compound  symmetry  case  functional  remark  result
4H-SiC  -  Mg_Si–P_C center, on the quasi-cubic site of C and the quasi-cubic site of Si, net spin 3 μB at charge +2 and 2 μB at charge +1  HISS  the spin is unsure; such values missed their lab check  emission width at 0 K (electron capture at charge +2) 0.43 eV
m-HfO2  -  Nb_Hf–Si_Hf center, spin magnetic moments of 1 and 2 μB in charge states 0 and -1, respectively, metastable in charge state 0  DD-r²SCAN  such values missed their lab check  emission width at 0 K (electron capture at charge 0) 0.55 eV
ordered Hf0.5Zr0.5O2  Pc  Y_Zr–H_i center, spin magnetic moments of 1 and 0 μB in charge states -1 and -2, respectively, metastable in charge state -1  DD-r²SCAN  one charge is never the lowest (negative U); such values missed their lab check  emission width at 0 K (electron capture at charge -1) 0.64 eV
baddeleyite (ZrO2)  -  As_O defect, on O bonded to 4 Zr at 2.21 Å on average, magnetization 1 μB per cell at charge +4 and 0 μB per cell at charge +3  HSE06  it has rearranged away from the named sites; one charge is never the lowest (negative U); the host also self-traps holes; such values missed their lab check  emission width at 0 K (hole capture at charge +3) 0.49 eV
Si  -  Bi_Si–Si_i center, total magnetic moment 1 μB for q = 0 and 0 μB for q = -1  DD-r²SCAN  it has rearranged away from the named sites; such values missed their lab check  emission width at 0 K (electron capture at charge 0) 0.06 eV; emission width at 0 K (hole capture at charge -1) 0.06 eV
AlN  -  N_i defect, total magnetic moment 1 μB for q = -2 and 0 μB for q = -3  HSE06  one charge is never the lowest (negative U); such values missed their lab check  emission width at 0 K (hole capture at charge -3) 0.63 eV
β-Ga2O3  C2/m  Bi on Ga's site, on the Ga site with 6 O neighbours at a mean 2.00 Å, net spin 0 μB at charge +2 and 1 μB at charge +1  HSE06  the host also self-traps holes; such values missed their lab check  emission width at 0 K (hole capture at charge +1) 0.56 eV
wurtzite GaN  P63mc  Mg on Ga's site next to a vacancy of Ga, net spin 2 μB at charge 0 and 3 μB at charge -1, in a metastable form at charge 0  r2SCAN  may be a broken-symmetry spin state; the spin is unsure; such values missed their lab check  emission width at 0 K (electron capture at charge 0) 0.32 eV
C  Fd-3m  Co on C's site, net spin 1 μB at charge 0 and 2 μB at charge -1  HISS  such values missed their lab check  emission width at 0 K (hole capture at charge -1) 0.26 eV